First-principles data

At the r²SCAN level, C-doped AlAs (F-43m, 6.25% of Al sites substituted, 1.4×10²¹ cm⁻³) (periodically repeated neutral impurity with -43m point symmetry, at the pure host's r2SCAN lattice constants) (remark: not checked against measurements) shows a mean nearest-neighbor distance of C of 2.176 Å, a displacement of C from the lattice site of 0.00 Å, a magnetic moment per dopant of 0.88 μB and a mean nearest-neighbor distance of the replaced atom in the undoped host of 2.459 Å.
According to r²SCAN, GaAlAs2 (P-4m2) with C on 12.5% of the Al sites (1.4×10²¹ cm⁻³) (ordered alloy, periodic array of neutral dopants, at the undoped r2SCAN lattice, site symmetry -42m) (remark: not checked against measurements) has a mean nearest-neighbor distance of C of 2.167 Å, a displacement of C from the lattice site of 0.00 Å, a magnetic moment per dopant of 0.16 μB and a mean nearest-neighbor distance of the replaced atom in the undoped host of 2.454 Å.